First-principles data

Task: estimate the r²SCAN result for TaVPd (P4mm).
Answer: DOS near E$_{F}$ (about ±0.2 eV) 0.874 states/eV per atom

Task: estimate the revTPSS result for MgAu$_{2}$Ga (Fm-3m).
Answer: DOS near E$_{F}$ (about ±0.2 eV) 0.278 states/eV per atom

Task: estimate the GGA-PBEsol result for IrAl$_{2}$ (Fm-3m).
Answer: DOS near E$_{F}$ (about ±0.2 eV) 0.419 states/eV per atom, average v$_{F}$ 8.494 10⁵ m/s, arithmetic mean of the Voigt and Reuss shear moduli 42.46 GPa, Young's modulus E in the Hill approximation 116.4 GPa, elastic stiffness c11 200.4 GPa and elastic stiffness c12 123.9 GPa

Task: estimate the HISS result for Fe$_{5}$CoRh$_{2}$ (I4/mmm) (-2.25% biaxial strain in the (001) plane).
Answer: DOS near E$_{F}$ (about ±0.2 eV) 0.150 states/eV per atom, near-E$_{F}$ spin polarization 11.41 % and maximum local spin moment 3.386 μ_B

Task: estimate the DFT-LDA result for TaVGe (Imma).
Answer: DOS near E$_{F}$ (about ±0.2 eV) 0.750 states/eV per atom

Q: What does DFT-LDA give for Pt$_{3}$PdNi$_{4}$ (P4mm)?
A: The DOS near E$_{F}$ (about ±0.2 eV) is 1.667 states/eV per atom, the near-E$_{F}$ spin polarization is -36.02 %, the maximum local spin moment is 0.715 μ_B, the MCA energy (positive for easy-axis anisotropy) is 0.439 meV per atom, the E$_{MCA}$/V (easy axis positive) is 5.668 MJ/m³ and the element-resolved orbital moment for the most magnetic element is 0.022 μ_B.

Task: estimate the SCAN result for WGeO$_{4}$ (P4/mmm).
Answer: DOS near E$_{F}$ (about ±0.2 eV) 0.555 states/eV per atom

Q: What does optB86b-vdW give for MoAl8 (I4/mmm)?
A: The DOS near E$_{F}$ (about ±0.2 eV) is 0.501 states/eV per atom.

Task: estimate the optB86b-vdW result for PdNiCuSn (Pmmm) (+3.6% shear strain between [001] and [010]).
Answer: DOS near E$_{F}$ (about ±0.2 eV) 0.441 states/eV per atom, average v$_{F}$ 5.786 10⁵ m/s, elastic strain energy 2.980 meV per atom and τ 1.971 GPa

Q: What does HSE give for NiAs-type TiTe (P63/mmc) (at 3 GPa)?
A: The DOS near E$_{F}$ (about ±0.2 eV) is 0.396 states/eV per atom and the average v$_{F}$ is 2.799 10⁵ m/s.

Q: What does MS1 give for Ba$_{2}$Cu$_{2}$MnO$_{2}$Se$_{2}$ (I4/mmm)?
A: The DOS near E$_{F}$ (about ±0.2 eV) is 0.246 states/eV per atom, the near-E$_{F}$ spin polarization is -78.22 % and the maximum local spin moment is 4.028 μ_B.

Q: What does HSE12 give for TaAuGa2 (P4/mmm)?
A: The DOS near E$_{F}$ (about ±0.2 eV) is 0.200 states/eV per atom and the average v$_{F}$ is 8.319 10⁵ m/s.

Q: What does r²SCAN give for Sr$_{2}$CoO$_{3}$H (Immm)?
A: The DOS near E$_{F}$ (about ±0.2 eV) is 0.252 states/eV per atom, the near-E$_{F}$ spin polarization is -55.37 %, the arithmetic mean of the Voigt and Reuss shear moduli is 69.50 GPa, the Young's modulus E in the Hill approximation is 168.6 GPa, the maximum local spin moment is 1.077 μ_B and the Hill-averaged Poisson ratio is 0.213.

Q: What does LAK give for TaAl$_{5}$ (R32)?
A: The DOS near E$_{F}$ (about ±0.2 eV) is 0.194 states/eV per atom.

Task: estimate the HSE result for TiNiGeSi (Pmn2$_{1}$).
Answer: DOS near E$_{F}$ (about ±0.2 eV) 0.173 states/eV per atom

Q: What does MS1 give for Co2Au2GaSb (P-6m2)?
A: The DOS near E$_{F}$ (about ±0.2 eV) is 0.734 states/eV per atom.